DFT results

Within PBE0-D3(BJ), gaseous Re(CF3)(CO)5 is found to have a shortest Re-C distance (centre to ligand) of 1.978 Å, a longest Re-C distance (centre to ligand) of 2.220 Å, an intrinsic atomic orbital charge on the central Re of 0.43 e and a Bader charge on the central Re of 1.35 e.